Simulation summary

## m-phase HfO2 (P21/c) containing magnesium at 6.25% and tungsten at 6.25% of all cations, stress-free, one quasi-random Hf28Mg2W2O64 cell
r²SCAN+rVV10 results
effective coordination number around Mg: 5.6
d_mean(Mg), bond length: 2.107 Å
effective coordination number around Hf: 6.6
d_mean(Hf), bond length: 2.120 Å
effective coordination number around W: 6.4
d_mean(W), bond length: 1.971 Å